Relaxed structures from a DFT study of these cases:
- atomic C on the stepped Rh(211) surface; 1.4 C atoms/nm²
- subsurface interstitial C under the stepped Rh(211) surface; 1.4 C atoms/nm²
- inward diffusion of C at the stepped Rh(211) surface; 1.4 C atoms/nm²
- outward diffusion of C at the stepped Rh(211) surface; 1.4 C atoms/nm²
- the transition state for diffusion of C into the stepped Rh(211) surface; 1.4 C atoms/nm²

They can include metastable forms, forms that only their symmetry keeps from distorting, and reference structures, such as a clean host or a free molecule. Many lattices were held, and may come from another functional. Learned potentials proposed many of the starting structures, and made any amorphous part.

A slab (1 C and 56 Rh atoms), relaxed in rev-vdW-DF2 with the first 16 atoms held:
57
Lattice="8.5123 0 0 -1.7025 8.3403 0 0 0 23.6" pbc="T T F"
Rh 4.256 1.738 5.5
Rh 5.959 3.823 5.5
Rh -0.851 5.908 5.5
Rh 0.851 7.993 5.5
Rh 6.81 1.39 6.277
Rh 0 3.475 6.277
Rh 1.702 5.56 6.277
Rh 3.405 7.645 6.277
Rh 0.851 1.042 7.054
Rh 2.554 3.128 7.054
Rh 4.256 5.213 7.054
Rh 5.959 7.298 7.054
Rh 3.405 0.695 7.831
Rh 5.107 2.78 7.831
Rh 6.81 4.865 7.831
Rh 0 6.95 7.831
Rh 5.976 0.333 8.582
Rh 7.677 2.414 8.581
Rh 0.868 4.504 8.578
Rh 2.575 6.591 8.581
Rh 1.716 2.075 9.377
Rh 3.418 4.159 9.377
Rh 5.117 6.246 9.376
Rh -1.691 8.333 9.376
Rh 4.265 1.73 10.144
Rh 5.967 3.817 10.135
Rh -0.844 5.902 10.143
Rh 0.859 7.985 10.135
Rh 6.811 1.389 10.911
Rh 0.01 3.474 10.892
Rh 1.705 5.551 10.892
Rh 3.407 7.644 10.911
Rh 0.852 1.047 11.694
Rh 2.553 3.128 11.702
Rh 4.252 5.211 11.694
Rh 5.963 7.294 11.684
Rh 6.804 4.861 12.442
Rh 0.002 6.957 12.442
Rh 3.401 0.702 12.465
Rh 5.099 2.782 12.465
Rh 5.982 0.328 13.231
Rh 7.664 2.415 13.222
Rh 0.86 4.51 13.213
Rh 2.571 6.603 13.222
Rh 5.134 6.247 14.026
Rh -1.69 8.315 14.026
Rh 1.691 2.077 14.065
Rh 3.41 4.183 14.065
Rh 5.976 3.855 14.723
Rh -0.858 5.913 14.737
Rh 0.822 7.968 14.723
Rh 4.197 1.786 14.775
Rh 6.957 1.41 15.546
Rh -0.027 3.541 15.464
Rh 1.632 5.573 15.464
Rh 3.414 7.497 15.546
C 5.235 0.939 16.123

A slab (1 C and 56 Rh atoms), relaxed in rev-vdW-DF2 with the first 16 atoms held:
57
Lattice="8.5123 0 0 -1.7025 8.3403 0 0 0 23.6" pbc="T T F"
Rh 4.256 1.738 5.5
Rh 5.959 3.823 5.5
Rh -0.851 5.908 5.5
Rh 0.851 7.993 5.5
Rh 6.81 1.39 6.277
Rh 0 3.475 6.277
Rh 1.702 5.56 6.277
Rh 3.405 7.645 6.277
Rh 0.851 1.042 7.054
Rh 2.554 3.128 7.054
Rh 4.256 5.213 7.054
Rh 5.959 7.298 7.054
Rh 3.405 0.695 7.831
Rh 5.107 2.78 7.831
Rh 6.81 4.865 7.831
Rh 0 6.95 7.831
Rh 5.976 0.333 8.57
Rh 7.68 2.423 8.583
Rh 0.865 4.501 8.583
Rh 2.571 6.588 8.57
Rh 1.709 2.08 9.381
Rh 3.415 4.161 9.376
Rh 5.12 6.245 9.377
Rh -1.691 8.333 9.376
Rh 4.26 1.734 10.137
Rh 5.966 3.817 10.145
Rh -0.844 5.901 10.145
Rh 0.856 7.99 10.137
Rh 6.801 1.376 10.877
Rh 0 3.475 10.91
Rh 1.715 5.572 10.877
Rh 3.413 7.639 10.894
Rh 0.851 1.039 11.692
Rh 2.557 3.129 11.692
Rh 4.25 5.214 11.696
Rh 5.956 7.304 11.696
Rh 3.416 0.686 12.425
Rh 5.108 2.788 12.454
Rh 6.785 4.885 12.462
Rh -0.008 6.948 12.454
Rh 5.982 0.348 13.212
Rh 2.558 6.58 13.212
Rh 7.662 2.424 13.264
Rh 0.86 4.518 13.264
Rh 1.751 2.046 14.09
Rh 3.43 4.186 14.074
Rh 5.097 6.264 14.065
Rh 6.799 8.313 14.074
Rh 4.255 1.731 14.728
C 0.328 3.207 14.682
Rh 0.858 7.995 14.729
Rh 5.908 3.847 14.759
Rh -0.885 5.952 14.759
Rh 6.741 1.422 15.502
Rh 1.658 5.622 15.502
Rh 3.36 7.682 15.455
Rh -0.439 3.834 16.206

A slab (1 C and 56 Rh atoms), relaxed in rev-vdW-DF2 with the first 16 atoms held:
57
Lattice="8.5123 0 0 -1.7025 8.3403 0 0 0 23.6" pbc="T T F"
Rh 4.256 1.738 5.5
Rh 5.959 3.823 5.5
Rh -0.851 5.908 5.5
Rh 0.851 7.993 5.5
Rh 6.81 1.39 6.277
Rh 0 3.475 6.277
Rh 1.702 5.56 6.277
Rh 3.405 7.645 6.277
Rh 0.851 1.042 7.054
Rh 2.554 3.128 7.054
Rh 4.256 5.213 7.054
Rh 5.959 7.298 7.054
Rh 3.405 0.695 7.831
Rh 5.107 2.78 7.831
Rh 6.81 4.865 7.831
Rh 0 6.95 7.831
Rh 5.974 0.335 8.581
Rh 7.676 2.421 8.585
Rh 0.867 4.506 8.581
Rh 2.57 6.59 8.581
Rh 1.718 2.085 9.349
Rh -1.699 8.325 9.348
Rh 3.406 4.166 9.38
Rh 5.112 6.256 9.381
Rh 4.256 1.732 10.149
Rh 5.964 3.819 10.15
Rh -0.846 5.909 10.15
Rh 0.858 7.988 10.14
Rh 6.797 1.379 10.905
Rh 0.008 3.49 10.905
Rh 1.703 5.561 10.921
Rh 3.404 7.645 10.921
Rh 0.879 1.021 11.631
Rh 2.549 3.12 11.702
Rh 4.253 5.215 11.684
Rh 5.966 7.304 11.703
Rh 3.402 0.701 12.482
Rh 5.087 2.785 12.453
Rh 6.801 4.884 12.454
Rh -0.006 6.952 12.482
Rh 5.986 0.324 13.239
Rh 7.645 2.446 13.242
Rh 0.88 4.495 13.24
Rh 2.574 6.586 13.235
C 0.666 1.205 13.509
Rh 3.444 4.169 14.055
Rh 5.115 6.216 14.054
Rh 1.81 2.204 14.612
Rh 6.717 8.214 14.597
Rh 5.967 3.816 14.75
Rh 4.307 1.741 14.771
Rh -0.845 5.859 14.77
Rh 0.881 7.969 14.799
Rh 1.682 5.574 15.472
Rh 3.388 7.662 15.472
Rh 6.713 1.466 15.575
Rh -0.096 3.557 15.576

A slab (1 C and 56 Rh atoms), relaxed in rev-vdW-DF2 with the first 16 atoms held:
57
Lattice="8.5123 0 0 -1.7025 8.3403 0 0 0 23.6" pbc="T T F"
Rh 4.256 1.738 5.5
Rh 5.959 3.823 5.5
Rh -0.851 5.908 5.5
Rh 0.851 7.993 5.5
Rh 6.81 1.39 6.277
Rh 0 3.475 6.277
Rh 1.702 5.56 6.277
Rh 3.405 7.645 6.277
Rh 0.851 1.042 7.054
Rh 2.554 3.128 7.054
Rh 4.256 5.213 7.054
Rh 5.959 7.298 7.054
Rh 3.405 0.695 7.831
Rh 5.107 2.78 7.831
Rh 6.81 4.865 7.831
Rh 0 6.95 7.831
Rh 5.977 0.335 8.576
Rh 7.679 2.42 8.579
Rh 0.867 4.502 8.579
Rh 2.569 6.587 8.576
Rh 1.712 2.077 9.378
Rh 3.416 4.159 9.372
Rh 5.119 6.246 9.37
Rh -1.69 8.332 9.372
Rh 4.265 1.734 10.145
Rh 5.965 3.816 10.142
Rh -0.844 5.903 10.142
Rh 0.856 7.984 10.145
Rh 6.814 1.392 10.891
Rh 0.004 3.472 10.901
Rh 1.702 5.556 10.891
Rh 3.413 7.639 10.881
Rh 0.845 1.044 11.701
Rh 2.551 3.134 11.701
Rh 4.268 5.214 11.688
Rh 5.96 7.286 11.688
Rh 3.37 0.724 12.439
Rh 6.809 4.866 12.448
Rh 5.1 2.802 12.462
Rh -0.023 6.953 12.462
Rh 6.033 0.35 13.204
Rh 7.665 2.424 13.223
Rh 0.86 4.515 13.223
Rh 2.566 6.529 13.204
Rh 1.684 2.1 14.078
Rh 3.408 4.176 14.052
Rh 5.153 6.218 14.063
Rh 6.805 8.336 14.052
C 4.251 0.004 14.182
Rh 5.971 3.816 14.753
Rh -0.843 5.897 14.753
Rh 4.251 1.85 14.893
Rh 0.74 7.976 14.893
Rh 6.84 1.442 15.502
Rh -0.032 3.502 15.467
Rh 1.658 5.52 15.502
Rh 3.537 7.537 15.614

A slab (1 C and 56 Rh atoms), relaxed in rev-vdW-DF2 with the first 16 atoms held:
57
Lattice="8.5123 0 0 -1.7025 8.3403 0 0 0 23.6" pbc="T T F"
Rh 4.256 1.738 5.5
Rh 5.959 3.823 5.5
Rh -0.851 5.908 5.5
Rh 0.851 7.993 5.5
Rh 6.81 1.39 6.277
Rh 0 3.475 6.277
Rh 1.702 5.56 6.277
Rh 3.405 7.645 6.277
Rh 0.851 1.042 7.054
Rh 2.554 3.128 7.054
Rh 4.256 5.213 7.054
Rh 5.959 7.298 7.054
Rh 3.405 0.695 7.831
Rh 5.107 2.78 7.831
Rh 6.81 4.865 7.831
Rh 0 6.95 7.831
Rh 5.977 0.339 8.58
Rh 7.681 2.416 8.582
Rh 0.863 4.501 8.58
Rh 2.582 6.58 8.552
Rh 1.71 2.087 9.389
Rh 3.425 4.164 9.381
Rh 5.118 6.237 9.381
Rh 6.809 8.332 9.389
Rh 4.278 1.762 10.136
Rh -0.871 5.881 10.136
Rh 0.817 8.021 10.086
Rh 5.973 3.811 10.151
Rh 6.819 1.395 10.926
Rh -0.003 3.466 10.926
Rh 1.706 5.468 10.895
Rh 3.496 7.66 10.895
Rh 0.831 1.059 11.726
Rh 2.56 3.124 11.722
Rh 4.293 5.183 11.725
C 1.709 7.293 11.729
Rh 5.963 7.292 11.722
Rh 3.403 0.777 12.543
Rh 5.117 2.783 12.48
Rh 6.809 4.855 12.48
Rh -0.08 6.936 12.543
Rh 6.007 0.342 13.282
Rh 7.68 2.417 13.257
Rh 0.866 4.471 13.282
Rh 2.619 6.549 13.347
Rh 1.715 2.065 14.114
Rh 3.434 4.135 14.098
Rh 5.148 6.233 14.098
Rh -1.68 8.332 14.114
Rh 4.28 1.732 14.805
Rh 5.975 3.809 14.787
Rh -0.841 5.885 14.805
Rh 0.86 7.986 14.851
Rh 6.799 1.413 15.512
Rh -0.024 3.481 15.512
Rh 1.671 5.557 15.519
Rh 3.402 7.677 15.519

A slab (1 C and 56 Rh atoms), relaxed in rev-vdW-DF2 with the first 16 atoms held:
57
Lattice="8.5123 0 0 -1.7025 8.3403 0 0 0 23.6" pbc="T T F"
Rh 4.256 1.738 5.5
Rh 5.959 3.823 5.5
Rh -0.851 5.908 5.5
Rh 0.851 7.993 5.5
Rh 6.81 1.39 6.277
Rh 0 3.475 6.277
Rh 1.702 5.56 6.277
Rh 3.405 7.645 6.277
Rh 0.851 1.042 7.054
Rh 2.554 3.128 7.054
Rh 4.256 5.213 7.054
Rh 5.959 7.298 7.054
Rh 3.405 0.695 7.831
Rh 5.107 2.78 7.831
Rh 6.81 4.865 7.831
Rh 0 6.95 7.831
Rh 5.988 0.333 8.587
Rh 7.681 2.407 8.586
Rh 0.856 4.503 8.593
Rh 2.569 6.601 8.593
Rh 3.37 4.199 9.319
Rh 1.687 2.06 9.378
Rh 5.129 6.275 9.378
Rh -1.686 8.327 9.39
Rh 4.263 1.64 10.133
Rh 6.056 3.835 10.133
Rh -0.836 5.911 10.162
Rh 0.851 7.978 10.162
Rh 6.852 1.356 10.94
Rh 0.016 3.465 10.941
Rh 1.688 5.572 10.938
Rh 3.418 7.631 10.941
C 4.258 3.473 10.955
Rh 0.86 1.021 11.734
Rh 5.982 7.293 11.734
Rh 2.486 3.1 11.798
Rh 4.27 5.285 11.798
Rh 3.394 0.664 12.513
Rh 6.838 4.882 12.513
Rh -0.003 6.952 12.492
Rh 5.156 2.74 12.574
Rh 5.991 0.313 13.263
Rh 7.701 2.407 13.263
Rh 0.869 4.514 13.278
Rh 2.561 6.586 13.278
Rh 1.72 2.058 14.133
Rh 5.137 6.243 14.133
Rh -1.678 8.32 14.124
Rh 3.42 4.158 14.2
Rh 4.261 1.717 14.805
Rh 5.98 3.822 14.805
Rh -0.835 5.902 14.804
Rh 0.86 7.978 14.804
Rh 6.794 1.403 15.498
Rh -0.022 3.487 15.511
Rh 1.674 5.584 15.517
Rh 3.389 7.664 15.511

A slab (1 C and 56 Rh atoms), relaxed in rev-vdW-DF2 with the first 16 atoms held:
57
Lattice="8.5123 0 0 -1.7025 8.3403 0 0 0 23.6" pbc="T T F"
Rh 4.256 1.738 5.5
Rh 5.959 3.823 5.5
Rh -0.851 5.908 5.5
Rh 0.851 7.993 5.5
Rh 6.81 1.39 6.277
Rh 0 3.475 6.277
Rh 1.702 5.56 6.277
Rh 3.405 7.645 6.277
Rh 0.851 1.042 7.054
Rh 2.554 3.128 7.054
Rh 4.256 5.213 7.054
Rh 5.959 7.298 7.054
Rh 3.405 0.695 7.831
Rh 5.107 2.78 7.831
Rh 6.81 4.865 7.831
Rh 0 6.95 7.831
Rh 5.934 0.368 8.537
Rh 7.693 2.445 8.578
Rh 0.874 4.499 8.593
Rh 2.547 6.569 8.578
Rh 0.096 0.012 9.363
Rh 1.72 2.088 9.399
Rh 3.406 4.152 9.399
Rh 5.115 6.159 9.363
Rh 4.242 1.749 10.166
Rh 5.97 3.81 10.166
Rh -0.813 5.876 10.168
Rh 0.866 7.985 10.166
C 5.124 7.979 10.185
Rh 0.026 3.469 10.944
Rh 1.714 5.536 10.944
Rh 6.828 1.47 10.985
Rh 3.33 7.612 10.985
Rh 2.561 3.121 11.743
Rh 0.892 1.051 11.766
Rh 4.256 5.171 11.766
Rh 6.008 7.258 11.835
Rh 3.407 0.704 12.502
Rh 5.099 2.776 12.502
Rh 6.816 4.849 12.489
Rh 0.017 6.948 12.489
Rh 5.974 0.335 13.316
Rh 7.696 2.415 13.28
Rh 0.88 4.494 13.271
Rh 2.578 6.572 13.28
Rh 1.73 2.069 14.124
Rh 3.426 4.146 14.124
Rh 5.128 6.227 14.138
Rh -1.67 8.326 14.138
Rh 4.265 1.73 14.798
Rh 5.975 3.809 14.792
Rh -0.833 5.893 14.78
Rh 0.868 7.98 14.792
Rh 6.791 1.414 15.517
Rh -0.025 3.499 15.509
Rh 1.674 5.58 15.509
Rh 3.377 7.659 15.517

A slab (1 C and 56 Rh atoms), relaxed in rev-vdW-DF2 with the first 16 atoms held:
57
Lattice="8.5123 0 0 -1.7025 8.3403 0 0 0 23.6" pbc="T T F"
Rh 4.256 1.738 5.5
Rh 5.959 3.823 5.5
Rh -0.851 5.908 5.5
Rh 0.851 7.993 5.5
Rh 6.81 1.39 6.277
Rh 0 3.475 6.277
Rh 1.702 5.56 6.277
Rh 3.405 7.645 6.277
Rh 0.851 1.042 7.054
Rh 2.554 3.128 7.054
Rh 4.256 5.213 7.054
Rh 5.959 7.298 7.054
Rh 3.405 0.695 7.831
Rh 5.107 2.78 7.831
Rh 6.81 4.865 7.831
Rh 0 6.95 7.831
Rh 5.978 0.331 8.58
Rh 7.679 2.418 8.577
Rh 0.868 4.504 8.581
Rh 2.572 6.588 8.577
Rh 1.709 2.073 9.373
Rh 3.418 4.166 9.372
Rh 5.118 6.25 9.375
Rh -1.695 8.331 9.375
Rh 4.271 1.726 10.117
Rh 5.967 3.823 10.131
Rh -0.844 5.902 10.144
Rh 0.852 7.984 10.131
Rh 6.812 1.381 10.913
Rh -0.001 3.472 10.911
Rh 1.705 5.562 10.911
Rh 3.415 7.645 10.913
Rh 0.835 1.031 11.69
Rh 2.522 3.154 11.663
Rh 4.264 5.231 11.69
Rh 5.961 7.296 11.698
Rh 3.402 0.64 12.448
Rh 5.161 2.794 12.448
Rh 6.797 4.872 12.462
Rh -0.009 6.962 12.462
Rh 7.681 2.418 13.232
Rh 0.841 4.526 13.232
Rh 2.572 6.586 13.232
Rh 5.993 0.319 13.254
C 3.395 2.44 13.409
Rh 5.145 6.244 14.068
Rh -1.684 8.306 14.068
Rh 1.626 2.041 14.208
Rh 3.433 4.254 14.208
Rh 6.003 3.831 14.786
Rh -0.863 5.917 14.76
Rh 0.852 7.948 14.786
Rh 4.337 1.672 14.965
Rh 6.852 1.405 15.485
Rh -0.036 3.537 15.496
Rh 1.635 5.583 15.496
Rh 3.399 7.601 15.485

A slab (1 C and 56 Rh atoms), relaxed in rev-vdW-DF2 with the first 16 atoms held:
57
Lattice="8.5123 0 0 -1.7025 8.3403 0 0 0 23.6" pbc="T T F"
Rh 4.256 1.738 5.5
Rh 5.959 3.823 5.5
Rh -0.851 5.908 5.5
Rh 0.851 7.993 5.5
Rh 6.81 1.39 6.277
Rh 0 3.475 6.277
Rh 1.702 5.56 6.277
Rh 3.405 7.645 6.277
Rh 0.851 1.042 7.054
Rh 2.554 3.128 7.054
Rh 4.256 5.213 7.054
Rh 5.959 7.298 7.054
Rh 3.405 0.695 7.831
Rh 5.107 2.78 7.831
Rh 6.81 4.865 7.831
Rh 0 6.95 7.831
Rh 5.975 0.334 8.578
Rh 7.678 2.421 8.582
Rh 0.869 4.503 8.577
Rh 2.569 6.588 8.582
Rh 1.71 2.073 9.371
Rh 3.418 4.165 9.371
Rh 5.122 6.249 9.374
Rh -1.693 8.327 9.374
Rh 4.266 1.73 10.138
Rh 5.969 3.82 10.141
Rh -0.84 5.899 10.144
Rh 0.856 7.984 10.141
Rh 6.813 1.386 10.901
Rh 0.003 3.466 10.91
Rh 1.712 5.56 10.91
Rh 3.409 7.643 10.901
Rh 0.848 1.048 11.691
Rh 2.561 3.121 11.665
Rh 4.25 5.215 11.691
Rh 5.958 7.298 11.695
Rh 3.396 0.706 12.448
Rh 5.095 2.787 12.448
Rh 6.802 4.873 12.464
Rh -0.009 6.956 12.464
Rh 5.976 0.333 13.21
Rh 7.657 2.412 13.22
Rh 0.842 4.525 13.202
Rh 2.573 6.611 13.22
Rh 1.718 2.021 14.081
Rh 3.471 4.167 14.081
Rh 5.117 6.245 14.062
Rh -1.691 8.333 14.062
Rh 4.302 1.7 14.745
Rh 5.963 3.829 14.737
Rh 0.846 7.987 14.737
Rh -0.88 5.931 14.762
C 1.704 3.821 14.961
Rh 6.786 1.404 15.459
Rh 3.387 7.666 15.459
Rh -0.118 3.463 15.589
Rh 1.691 5.678 15.589

A slab (1 C and 56 Rh atoms), relaxed in rev-vdW-DF2 with the first 16 atoms held:
57
Lattice="8.5123 0 0 -1.7025 8.3403 0 0 0 23.6" pbc="T T F"
Rh 4.256 1.738 5.5
Rh 5.959 3.823 5.5
Rh -0.851 5.908 5.5
Rh 0.851 7.993 5.5
Rh 6.81 1.39 6.277
Rh 0 3.475 6.277
Rh 1.702 5.56 6.277
Rh 3.405 7.645 6.277
Rh 0.851 1.042 7.054
Rh 2.554 3.128 7.054
Rh 4.256 5.213 7.054
Rh 5.959 7.298 7.054
Rh 3.405 0.695 7.831
Rh 5.107 2.78 7.831
Rh 6.81 4.865 7.831
Rh 0 6.95 7.831
Rh 7.658 2.399 8.549
Rh 0.883 4.527 8.549
Rh 5.97 0.33 8.587
Rh 2.573 6.595 8.587
Rh 0.006 0 9.388
Rh 1.743 2.052 9.365
Rh 3.406 4.164 9.388
Rh 5.114 6.25 9.392
Rh 5.946 3.821 10.147
Rh -0.852 5.921 10.147
Rh 4.263 1.737 10.155
Rh 0.854 7.986 10.154
Rh 0.057 3.429 10.71
Rh 6.789 1.387 10.914
Rh 1.701 5.581 10.914
Rh 3.399 7.65 10.928
Rh 0.859 1.035 11.728
Rh 2.562 3.121 11.727
Rh 4.212 5.22 11.712
Rh 5.942 7.339 11.712
Rh 3.395 0.703 12.481
Rh 5.094 2.782 12.485
C -0.416 3.814 12.474
Rh 6.642 5.002 12.526
Rh -0.005 6.963 12.485
Rh 5.951 0.313 13.261
Rh 2.586 6.617 13.261
Rh 7.635 2.252 13.404
Rh 1.023 4.579 13.404
Rh 1.741 2.053 14.115
Rh 3.473 4.152 14.121
Rh -1.671 8.277 14.121
Rh 5.101 6.26 14.182
Rh 4.267 1.728 14.782
Rh 5.978 3.8 14.84
Rh -0.825 5.893 14.84
Rh 0.862 7.984 14.782
Rh 3.358 7.683 15.547
Rh 6.746 1.358 15.592
Rh -0.011 3.484 15.568
Rh 1.721 5.629 15.592

A slab (1 C and 56 Rh atoms), relaxed in rev-vdW-DF2 with the first 16 atoms held:
57
Lattice="8.5123 0 0 -1.7025 8.3403 0 0 0 23.6" pbc="T T F"
Rh 4.256 1.738 5.5
Rh 5.959 3.823 5.5
Rh -0.851 5.908 5.5
Rh 0.851 7.993 5.5
Rh 6.81 1.39 6.277
Rh 0 3.475 6.277
Rh 1.702 5.56 6.277
Rh 3.405 7.645 6.277
Rh 0.851 1.042 7.054
Rh 2.554 3.128 7.054
Rh 4.256 5.213 7.054
Rh 5.959 7.298 7.054
Rh 3.405 0.695 7.831
Rh 5.107 2.78 7.831
Rh 6.81 4.865 7.831
Rh 0 6.95 7.831
Rh 5.973 0.332 8.578
Rh 7.675 2.418 8.586
Rh 0.868 4.507 8.586
Rh 2.572 6.592 8.578
Rh 1.718 2.073 9.348
Rh 3.415 4.173 9.362
Rh 5.116 6.248 9.382
Rh 6.81 8.33 9.362
Rh 4.26 1.729 10.142
Rh 5.962 3.818 10.149
Rh -0.846 5.905 10.149
Rh 0.861 7.991 10.142
Rh 6.786 1.367 10.897
Rh -0.016 3.488 10.889
Rh 1.72 5.588 10.897
Rh 3.409 7.642 10.917
Rh 0.851 0.955 11.686
Rh 2.639 3.145 11.686
Rh 4.257 5.222 11.711
Rh 5.95 7.295 11.711
Rh 3.41 0.691 12.475
Rh 5.102 2.785 12.468
Rh 6.775 4.893 12.475
Rh -0.006 6.955 12.468
C 0.935 2.712 12.619
Rh 5.97 0.323 13.238
Rh 2.58 6.596 13.238
Rh 7.596 2.406 13.298
Rh 0.864 4.586 13.298
Rh 3.447 4.176 14.128
Rh 5.112 6.251 14.093
Rh 6.812 8.298 14.128
Rh 1.713 2.077 14.333
Rh 4.273 1.737 14.766
Rh 5.955 3.829 14.778
Rh -0.858 5.91 14.778
Rh 0.855 7.977 14.766
Rh 6.774 1.398 15.508
Rh 1.688 5.594 15.508
Rh 3.38 7.666 15.491
Rh -0.076 3.537 15.57
